DFT results

We ran ωB97M-V/C-PCM//B3LYP-D4 on acid hydrolysis of the Si–N bond in the silicon nitride cluster model Si(NH₂)₂F-NHSiH₃ by H₃O⁺ in aqueous solution (2 additional explicit waters, etchant concentration 1 mol/L, associative mechanism, alternative to the lowest-energy path located) (remark: this method missed its lab check; rough, as a constrained structure stands in for a saddle; ωB97M-V's Si-N barriers are far below those from measured etch rates) and found that its maximum Gibbs energy rise from the reactants or any minimum to a later transition state at 25 °C is 69.1 kJ/mol.
We ran ωB97M-V/C-PCM//B3LYP-D4 on the breaking of the Ge-O bond in a cluster model of GeO₂, Ge(OH)F₂-OGe(OH)₃, on reaction with F⁻ in the aqueous phase (associative pathway, 3 additional explicit waters, etchant concentration 1 mol/L) (remark: this method missed its lab check) and found that its maximum Gibbs energy rise from the reactants or any minimum to a later transition state at 25 °C is 30.9 kJ/mol and its log10 of the reaction rate per bond in 1/s from the Eyring equation at 25 °C with 1 M etchant is 7.4.
We ran PBE0-D3(BJ)/SMD//B3LYP-D4 on the oxidation of the Si-Si linkage in SiH(OH)₂-SiH₃ (a molecular model of silicon) in aqueous media with H₂O₂ as the oxidant (alternative path (not the lowest found) via multi-step oxidation, 3 extra explicit waters, 1 M etchant) (remark: this method missed its lab check) and found that its maximum Gibbs energy rise from the reactants or any minimum to a later transition state at 25 °C is 81.4 kJ/mol.
When F⁻-induced Si–N bond scission in Si(OH)₂F-NHSiH₃ (a cluster representing silicon nitride) in water (associative pathway, 3 additional explicit waters, etchant concentration 1 mol/L) is calculated with LC-ωPBE-D3(BJ)/SMD//B3LYP-D4 (remark: this method missed its lab check; ωB97M-V's Si-N barriers are far below those from measured etch rates), the maximum Gibbs energy rise from the reactants or any minimum to a later transition state at 25 °C is 61.0 kJ/mol and the log10 of the reaction rate per bond in 1/s from the Eyring equation at 25 °C with 1 M etchant is 2.1.
When the aqueous-phase reaction of H₂O₂ with the yttrium silicate model cluster Y(OH)₂(H₂O)–OSi(OH)₃ that breaks the Y–O bond but preserves the O–O bond (alternative path (not the lowest found) with the incoming ligand adding to the metal first, 3 extra explicit waters, 1 M etchant) is calculated with PBE0-D3(BJ)/SMD//B3LYP-D4 (remark: this method missed its lab check; the metal has fewer neighbors than in many solids, so may react far more easily than its film; the metal may hold too few waters; ωB97M-V's barriers on metals are below measured ones; forms with a further bridge, which can be much lower, were left out), the maximum Gibbs energy rise from the reactants or any minimum to a later transition state at 25 °C is 48.3 kJ/mol.
When Si–N bond cleavage in the silicon oxynitride cluster model Si(NHSiH₃)(OSiH₃)(OH)-NHSiH₃ by HF in aqueous solution (3 additional explicit waters, etchant concentration 1 mol/L, associative mechanism, alternative to the lowest-energy path located) is calculated with r2SCAN-D4/SMD//B3LYP-D4 (remark: this method missed its lab check; ωB97M-V's Si-N barriers are far below those from measured etch rates), the maximum Gibbs energy rise from the reactants or any minimum to a later transition state at 25 °C is 49.2 kJ/mol.
We ran r2SCAN-D4/SMD//B3LYP-D4 on the hydrolysis of the Si-Si bond in SiH(SiH₃)F-SiH₃ (a cluster model of silicon) in aqueous solution (3 additional explicit water molecules, pure water, associative pathway, not the lowest one found) (remark: this method missed its lab check) and found that its maximum Gibbs energy rise from the reactants or any minimum to a later transition state at 25 °C is 91.8 kJ/mol.
We ran r2SCAN-D4/SMD//B3LYP-D4 on the aqueous cleavage of the Si-O bond of Si(NH2)3-OSiH3 (a cluster model of silicon oxynitride) by F⁻ (3 further explicit waters, etchant at 1 mol/L, associative path) (remark: this method missed its lab check) and found that its maximum Gibbs energy rise from the reactants or any minimum to a later transition state at 25 °C is 60.5 kJ/mol and its log10 of the reaction rate per bond in 1/s from the Eyring equation at 25 °C with 1 M etchant is 2.2.
When the wet-etch reaction in which HCl in water breaks the Si-Si bond of silicon modeled as a Si(OH)₃-SiH₃ cluster (1 M pre-complexed etchant, +3 explicit H2O, direct reaction, no adduct formed) is calculated with LC-ωPBE-D3(BJ)/SMD//B3LYP-D4 (remark: this method missed its lab check), the maximum Gibbs energy rise from the reactants or any minimum to a later transition state at 25 °C is 132.9 kJ/mol and the log10 of the Eyring rate constant per bond (s⁻¹) at 25 °C and 1 M preassociated etchant is -10.5.
We ran ωB97M-V/C-PCM//B3LYP-D4 on Si–O bond cleavage in Si(OH)F₂-OSiH₃ (SiO₂ cluster model) by HF with acetic acid in aqueous solution (3 additional explicit water molecules, 1 M preassociated etchant, associative pathway) (remark: this method missed its lab check) and found that its maximum Gibbs energy rise from the reactants or any minimum to a later transition state at 25 °C is 50.6 kJ/mol and its log10 of the Eyring rate constant per bond (s⁻¹) at 25 °C and 1 M preassociated etchant is 3.9.
When the breaking of the Ga-O bond in a cluster model of Ga₂O₃, Ga(OH)F(H₂O)-OGa(OH)₂(H₂O), on reaction with F⁻ in the aqueous phase (3 additional explicit H₂O, etchant at 1 mol L⁻¹, path starting with binding of the new group at the metal center) is calculated with ωB97M-V/C-PCM//B3LYP-D4 (remark: this method missed its lab check; the metal has fewer neighbors than in many solids, so may react far more easily than its film; the metal may hold too few waters; ωB97M-V's barriers on metals are below measured ones; forms with a further bridge, which can be much lower, were left out), the maximum Gibbs energy rise from the reactants or any minimum to a later transition state at 25 °C is 19.2 kJ/mol and the log10 of the reaction rate per bond in 1/s from the Eyring equation at 25 °C with 1 M etchant is 9.4.
We ran ωB97M-V/C-PCM//B3LYP-D4 on the silicon nitride wet-etch step in which water, aided by H₃PO₄, cleaves the Si-N bond of the model cluster Si(NHSiH₃)F₂-NHSiH₃ in aqueous solution (associative pathway, 3 additional explicit waters, etchant concentration 1 mol/L) (remark: this method missed its lab check; ωB97M-V's Si-N barriers are far below those from measured etch rates) and found that its maximum Gibbs energy rise from the reactants or any minimum to a later transition state at 25 °C is 74.6 kJ/mol and its log10 of the reaction rate per bond in 1/s from the Eyring equation at 25 °C with 1 M etchant is -0.3.
We ran ωB97M-V/C-PCM//B3LYP-D4 on the reaction of Si(NHSiH₃)₂F-NHSiH₃ (Si3N4 cluster model) with two HF in water to break the Si–N bond (3 additional explicit water molecules, 1 M preassociated etchant, associative pathway) (remark: this method missed its lab check; ωB97M-V's Si-N barriers are far below those from measured etch rates) and found that its maximum Gibbs energy rise from the reactants or any minimum to a later transition state at 25 °C is 50.6 kJ/mol and its log10 of the Eyring rate constant per bond (s⁻¹) at 25 °C and 1 M preassociated etchant is 3.9.
When the breaking of the Y-O bond in a cluster model of Y₂O₃, YF₂(H₂O)-OY(OH)₂(H₂O), by aqueous H₂O₂ along a pathway that preserves the latter's O-O bond (3 additional explicit H₂O, etchant at 1 mol L⁻¹, path starting with binding of the new group at the metal center) is calculated with LC-ωPBE-D3(BJ)/SMD//B3LYP-D4 (remark: this method missed its lab check; the metal has fewer neighbors than in many solids, so may react far more easily than its film; the metal may hold too few waters; ωB97M-V's barriers on metals are below measured ones; forms with a further bridge, which can be much lower, were left out), the maximum Gibbs energy rise from the reactants or any minimum to a later transition state at 25 °C is 38.1 kJ/mol and the log10 of the reaction rate per bond in 1/s from the Eyring equation at 25 °C with 1 M etchant is 6.1.
We ran PBE0-D3(BJ)/SMD//B3LYP-D4 on the cleavage of the Si-H bond in Si(OH)₂F-H by aqueous F⁻ (associative pathway, 3 additional explicit waters, etchant concentration 1 mol/L) (remark: this method missed its lab check) and found that its maximum Gibbs energy rise from the reactants or any minimum to a later transition state at 25 °C is 68.0 kJ/mol and its log10 of the reaction rate per bond in 1/s from the Eyring equation at 25 °C with 1 M etchant is 0.9.
We ran DLPNO-CCSD(T)/CBS//B3LYP-D4 plus ωB97M-V/SMD solvation on Si–N bond cleavage by aqueous OH⁻ in the silicon nitride cluster model Si(NH₂)F₂-NH₂ (associative pathway, 3 additional explicit waters, etchant concentration 1 mol/L) (remark: this method missed its lab check; ωB97M-V's Si-N barriers are far below those from measured etch rates) and found that its maximum Gibbs energy rise from the reactants or any minimum to a later transition state at 25 °C is 45.6 kJ/mol and its log10 of the reaction rate per bond in 1/s from the Eyring equation at 25 °C with 1 M etchant is 4.8.
When the reaction of HF with Si(OH)F₂–OSiH₃ (model compound for SiO₂) that cleaves the Si–O linkage in aqueous solution (3 additional explicit waters, etchant concentration 1 mol/L, associative mechanism, alternative to the lowest-energy path located) is calculated with ωB97M-V/C-PCM//B3LYP-D4 (remark: this method missed its lab check), the maximum Gibbs energy rise from the reactants or any minimum to a later transition state at 25 °C is 42.0 kJ/mol.
When the aqueous cleavage of the Ge-Ge bond of Ge(GeH3)(OH)2-GeH3 (a cluster model of germanium) by HF with acetic acid (3 additional explicit water molecules, 1 M preassociated etchant, associative pathway) is calculated with PBE0-D3(BJ)/SMD//B3LYP-D4 (remark: this method missed its lab check; ωB97M-V's barriers for Ge and SiGe are far above those from measured etch rates), the maximum Gibbs energy rise from the reactants or any minimum to a later transition state at 25 °C is 128.6 kJ/mol and the log10 of the Eyring rate constant per bond (s⁻¹) at 25 °C and 1 M preassociated etchant is -9.7.
When the aqueous cleavage of the Si-O bond of SiF2-O in the ring SiF2O(SiH2O)3 (a cluster model of SiO2) by HF2⁻ (3 further explicit waters, etchant at 1 mol/L, associative path) is calculated with LC-ωPBE-D3(BJ)/SMD//B3LYP-D4 (remark: this method missed its lab check), the maximum Gibbs energy rise from the reactants or any minimum to a later transition state at 25 °C is 31.5 kJ/mol and the log10 of the reaction rate per bond in 1/s from the Eyring equation at 25 °C with 1 M etchant is 7.3.
When the reaction of HF with GeH₂(OH)–SiH₃ (model compound for SiGe) that cleaves the Ge–Si linkage in aqueous solution (3 additional explicit waters, etchant concentration 1 mol/L, associative mechanism, alternative to the lowest-energy path located) is calculated with ωB97M-V/SMD//B3LYP-D4 (remark: this method missed its lab check; ωB97M-V's barriers for Ge and SiGe are far above those from measured etch rates), the maximum Gibbs energy rise from the reactants or any minimum to a later transition state at 25 °C is 156.6 kJ/mol.
We ran r2SCAN-D4/SMD//B3LYP-D4 on the oxidation of the Si-Si bond in the silicon cluster model Si(OH)₃-SiH₃ by aqueous H₂O₂/HF (3 further explicit waters, etchant at 1 mol/L, its parts already together, an alternative to the lowest path found, multistep oxidation) (remark: this method missed its lab check) and found that its maximum Gibbs energy rise from the reactants or any minimum to a later transition state at 25 °C is 54.5 kJ/mol.
We ran PBE0-D3(BJ)/SMD//B3LYP-D4 on Si–N bond cleavage by aqueous HF₂⁻ in the silicon nitride cluster model Si(NH₂)₃-NHSi(NH₂)₃ (associative pathway, 3 additional explicit waters, etchant concentration 1 mol/L) (remark: this method missed its lab check; probably overstates the barrier, as another protonated group would leave first; ωB97M-V's Si-N barriers are far below those from measured etch rates) and found that its maximum Gibbs energy rise from the reactants or any minimum to a later transition state at 25 °C is 51.7 kJ/mol and its log10 of the reaction rate per bond in 1/s from the Eyring equation at 25 °C with 1 M etchant is 3.7.
When the aqueous cleavage of the Si-O bond of Si(CH3)2(CH2OC(O)(C(CH3)(=CH2)))-OCH3 by acid hydrolysis with H3O⁺ (associative pathway, 3 additional explicit waters, etchant concentration 1 mol/L) is calculated with r2SCAN-D4/SMD//B3LYP-D4 (remark: this method missed its lab check), the maximum Gibbs energy rise from the reactants or any minimum to a later transition state at 25 °C is 56.8 kJ/mol and the log10 of the reaction rate per bond in 1/s from the Eyring equation at 25 °C with 1 M etchant is 2.8.
We ran ωB97M-V/C-PCM//B3LYP-D4 on the aqueous cleavage of the Ti-O bond of TiF3-OTi(OH)3 (a cluster model of TiO2) by HF2⁻ (3 further explicit waters, etchant at 1 mol/L, a path on which the metal first binds the new group) (remark: this method missed its lab check; the metal has fewer neighbors than in many solids, so may react far more easily than its film; the metal may hold too few waters; ωB97M-V's barriers on metals are below measured ones; forms with a further bridge, which can be much lower, were left out) and found that its maximum Gibbs energy rise from the reactants or any minimum to a later transition state at 25 °C is 45.7 kJ/mol and its log10 of the reaction rate per bond in 1/s from the Eyring equation at 25 °C with 1 M etchant is 4.8.
When the aqueous cleavage of the Si-O bond of Si(CH3)3-OSi(OH)3 (a cluster model of a silylated oxide or low-k film) by water (+3 explicit H2O, pure H2O, direct, no adduct) is calculated with ωB97M-V/SMD//B3LYP-D4 (remark: this method missed its lab check), the maximum Gibbs energy rise from the reactants or any minimum to a later transition state at 25 °C is 144.5 kJ/mol and the log₁₀(k_TST/s⁻¹) per bond (pure H₂O, 25 °C) is -12.5.
When the aqueous cleavage of the Si-O bond of Si(OSiH3)2(CH3)-OSiH3 (a cluster model of a low-k organosilicate) by water (helped by H2PO4⁻) (associative pathway, 3 additional explicit waters, etchant concentration 1 mol/L) is calculated with ωB97M-V/C-PCM//B3LYP-D4 (remark: this method missed its lab check), the maximum Gibbs energy rise from the reactants or any minimum to a later transition state at 25 °C is 82.0 kJ/mol and the log10 of the reaction rate per bond in 1/s from the Eyring equation at 25 °C with 1 M etchant is -1.6.
We ran PBE0-D3(BJ)/SMD//B3LYP-D4 on aqueous-phase scission of the germanium–oxygen bond in Ge(OH)₂F-OGe(OH)₃ (a molecular model for GeO₂) by the OH⁻ ion (associative pathway, 3 additional explicit waters, etchant concentration 1 mol/L) (remark: this method missed its lab check) and found that its maximum Gibbs energy rise from the reactants or any minimum to a later transition state at 25 °C is 50.4 kJ/mol and its log10 of the reaction rate per bond in 1/s from the Eyring equation at 25 °C with 1 M etchant is 4.0.
We ran ωB97M-V/C-PCM//B3LYP-D4 on the aqueous cleavage of the Si-O bond of Si((CH2)3NH2)(OH)2-OSiH3 (a cluster model of a low-k film or a silane's monolayer) by HF with H3O⁺ (3 additional explicit water molecules, 1 M preassociated etchant, associative pathway) (remark: this method missed its lab check) and found that its maximum Gibbs energy rise from the reactants or any minimum to a later transition state at 25 °C is 39.1 kJ/mol and its log10 of the Eyring rate constant per bond (s⁻¹) at 25 °C and 1 M preassociated etchant is 6.0.
When Si-N hydrolysis in SiF₃-N(SiH₃)₂ (SiN cluster model, aqueous, F⁻-assisted) (second alternative to the lowest reaction path found, via an associative mechanism, 3 extra explicit waters, c(etchant) = 1 mol/L) is calculated with LC-ωPBE-D3(BJ)/SMD//B3LYP-D4 (remark: this method missed its lab check; rough, as a constrained structure stands in for a saddle; ωB97M-V's Si-N barriers are far below those from measured etch rates), the maximum Gibbs energy rise from the reactants or any minimum to a later transition state at 25 °C is 77.1 kJ/mol.
We ran PBE0-D3(BJ)/SMD//B3LYP-D4 on the aqueous cleavage of the Ge-Sn bond of GeF3-SnH3 (a cluster model of GeSn) by F⁻ (3 further explicit waters, etchant at 1 mol/L, associative path) (remark: this method missed its lab check) and found that its maximum Gibbs energy rise from the reactants or any minimum to a later transition state at 25 °C is 115.7 kJ/mol and its log10 of the reaction rate per bond in 1/s from the Eyring equation at 25 °C with 1 M etchant is -7.5.
We ran PBE0-D3(BJ)/SMD//B3LYP-D4 on the reaction of HF with Si(OSiH₃)F₂–OSiH₃ (model compound for SiO₂) that cleaves the Si–O linkage in aqueous solution (no further explicit waters, etchant at 1 mol/L, an alternative to the lowest path found, associative path) (remark: this method missed its lab check) and found that its maximum Gibbs energy rise from the reactants or any minimum to a later transition state at 25 °C is 109.6 kJ/mol.
We ran ωB97M-V/C-PCM//B3LYP-D4 on the aqueous cleavage of the Si-O bond of Si(OH)-O at a bridgehead of the cage Si(OSiH2O)3SiH (a cluster model of SiO2) by acid hydrolysis with H3O⁺ (associative pathway, 3 additional explicit waters, etchant concentration 1 mol/L) (remark: this method missed its lab check; probably too high, as the hydronium must stay beside the bond) and found that its maximum Gibbs energy rise from the reactants or any minimum to a later transition state at 25 °C is 95.7 kJ/mol and its log10 of the reaction rate per bond in 1/s from the Eyring equation at 25 °C with 1 M etchant is -4.0.